Simulation summary

At the ωB97X-D3(BJ) level, gaseous HN3⁺ (doublet, cation of: hydrazoic acid) shows a least positive Hirshfeld partial charge on a single nitrogen atom bearing no hydrogen of 0.28 e, a highest Hirshfeld charge among N atoms not bonded to H of 0.29 e, a net charge on the NH group from Hirshfeld population analysis of 0.43 e, a lowest Hirshfeld spin population on one N atom that bears no H of -0.02, a highest Hirshfeld spin population on one N atom that bears no H of 0.31 and a Hirshfeld spin population on the NH group of 0.71.